Within rev-vdW-DF2, monoclinic PdHCl6 (C2/m) is found to have an electronic DOS in a window of about ±0.2 eV centered on the Fermi energy of 1.288 states/eV per atom.
Within r2SCAN meta-GGA, cubic AuW3 (Pm-3n) (+1.6% uniaxial strain along [111], other dimensions held) (remark: doubtful) is found to have an electronic DOS in a window of about ±0.2 eV centered on the Fermi energy of 0.607 states/eV per atom.